First-principles data

compound	symmetry	case	method	remark	result
GaN (gallium nitride)	P6₃mc	primary knock-on nitrogen atom, WZ, PKA coordinated by 4 Ga, 192 atoms, 0 K, [0.45 -1 0.55 0.56] recoil, 32° to a PKA→bonded neighbor vector, impact parameter b = 1.0 Å for Ga 1.6 Å downrange, single run, E_PKA = 15.7 eV	r²SCAN molecular dynamics	-	excess potential energy over the defect-free crystal at t = 26.14 fs 10.53 eV; excess potential energy over the defect-free crystal at t = 39.17 fs 12.53 eV; excess potential energy over the defect-free crystal at t = 59.54 fs 12.62 eV; excess potential energy over the defect-free crystal at t = 87.34 fs 13.54 eV; excess potential energy over the defect-free crystal at t = 131.26 fs 11.65 eV; excess potential energy over the defect-free crystal at t = 197.24 fs 11.11 eV
theta-alumina	C2/m	Ga on the Al site adjacent to Mg on the Al site, charge 0, spin 1/2, on the Al site with 4 O at a mean 1.77 Å and the Al site with 6 O at a mean 1.93 Å, about C1 symmetry, nucleus: O with 2 Al at 1.82 to 1.97 Å and 1 Mg at 2.13 Å, with the most spin	r²SCAN on HSE06 geometries	HSE06, which gave the structure, may spread the hole too far	¹⁷O quadrupole coupling constant -9.30 MHz; net unpaired spin inside the atomic Voronoi polyhedron 0.583 electrons
InGaZnO4	P2/m	Mg on Zn's site next to W on In's site, Ga and Zn ordered in rows, charge +1, spin 1, on the In site with 6 O at a mean 2.19 Å, about C1 symmetry, nucleus: In with 6 O at 2.14 to 2.23 Å, 3.34 Å from the atom with the most spin	DD-PBE0 on HSE06 geometries	sensitive to the k-mesh; the isotropic part lacks core polarization	A_iso(¹¹⁵In) 231 MHz; ¹¹⁵In anisotropic HF coupling A_aniso (A∥ = A_iso + 2A_aniso) 2.66 MHz
uncoated beta-Ga₂O₃(010)	-	ordered monolayer of the carboxylic acid C11H5F17O2 (R-COOH → RCOO* + H*, R = 1H,1H,2H,2H-perfluorodecyl, H* on a surface anion), 2.91 molecules per square nanometre, with 2 in the computational cell	rev-vdW-DF2	this kind of calculation missed its lab check; such changes were mostly too negative	Φ_coated − Φ_uncoated (step in E_vac at zero band bending) -0.04 eV